Computed values

Sr2Mg5Zn4 (C2/m, no. 12) by DFT (r2SCAN) -> electronic density of states at the Fermi level N(EF) 0.55 per eV per atom
ScNi3Al2 (P6/mmm) by DFT (r2SCAN) -> electronic density of states at the Fermi level N(EF) 0.45 per eV per atom
CaCu2Al10 (Fmmm, no. 69) by DFT (r2SCAN) -> electronic density of states at the Fermi level N(EF) 0.33 per eV per atom
YSc2MgN (P4/mmm, no. 123) by DFT (r2SCAN) -> electronic density of states at the Fermi level N(EF) 0.74 per eV per atom
HgAsP (P-1, no. 2) by r2SCAN+rVV10 -> electronic density of states at the Fermi level N(EF) 0.28 per eV per atom
Sc4PdAg2Ga (R-3m) by DFT (r2SCAN) -> electronic density of states at the Fermi level N(EF) 0.74 per eV per atom
ordered Hf0.5Ti1.5Pd (P4mm, no. 99) by DFT (r2SCAN) -> electronic density of states at the Fermi level N(EF) 0.61 per eV per atom
MgGaSnS4 (Imma, no. 74) by DFT (r2SCAN) -> electronic density of states at the Fermi level N(EF) 0.24 per eV per atom